At the r²SCAN+rVV10 level, the reaction O-H* + WF6 → O-WF5* + HF (first ligand exchange) on α-quartz SiO2(10-10), vicinal silanol coverage 7.6 nm⁻² (1.31 nm² surface cell) shows a bond distance of the new W-O bond in the product state of 1.84 angstrom.